Calculated properties

Calculations on Ti5Co intermetallic (space group No. 123) with AM05 yield a D(E) averaged from about 0.2 eV below to about 0.2 eV above EF of 1.228 states/eV per atom, a spin polarization near EF of -2.09 % and a largest local magnetic moment (spin contribution) of 0.251 Bohr magnetons.
Calculations on Ba2Bi3 intermetallic (space group No. 71) (under biaxial strain of +2% in the (001) plane) with r2SCAN+D3(BJ) yield a D(E) averaged from about 0.2 eV below to about 0.2 eV above EF of 0.459 states/eV per atom, an E(ε) − E(0) of 7.857 meV atom⁻¹ and a ⟨σ∥⟩ (tension positive) of 1.591 GPa.